Calculated properties

1. Ca2CdWO6 (I4/m, #87), at 6 GPa: DD-PBE0 theoretical energy band gap 4.80 eV